Formula; Space group; Case; Method; Result
trigonal Hf6CN2; P-31m; Mo at infinite dilution; DFT (r2SCAN); "heat of solution of Mo 1.13 eV; heat of solution of Mo at saturation 1.33 eV; change of volume by one atom of Mo -6.4 Å³"
tetragonal Y2TiN3; I4/mmm; -; DFT (r2SCAN); bulk modulus 181 GPa